Computed values

r2SCAN+rVV10 run on cubic In₃TaSe₄ in I4̄3m finished: computed band gap = 1.86 eV
r2SCAN+rVV10 run on monoclinic Cs₂Li₃I₅ in C2/m finished: computed band gap = 4.55 eV
GGA-PBEsol run on triclinic ZnWO₄·H₂O in P1̄ finished: computed band gap = 4.14 eV
r²SCAN run on orthorhombic GeF₂ in C222₁, no spin finished: computed band gap = 4.25 eV
GW (G₀W₀@r2SCAN) run on trigonal InGa₃SeS₃ in P3m1, start: r²SCAN finished: computed band gap = 2.18 eV
optB88-vdW run on monoclinic TaW₂S₆ in Cm finished: computed band gap = 0.00 eV
HSE run on AgGaTeSe in I212121 finished: computed band gap = 1.32 eV
DD-r2SCANH with spin-orbit coupling run on orthorhombic AgTcO₄ in Pmn2₁ finished: computed band gap = 3.61 eV
HSE run on orthorhombic Cs₂NbO₃F in Amm2 finished: computed band gap = 3.80 eV
HSE run on LiLuO2 in R-3m finished: computed band gap = 6.10 eV
HSE run on cubic LiCa₃SiCl₃ in Pm3̄m finished: computed band gap = 0.63 eV
HSE run on tetragonal Nb₂O₅ in P4₁2₁2 finished: computed band gap = 3.63 eV; vs measured: Nb2O5 (amorphous): band gap 3.4 eV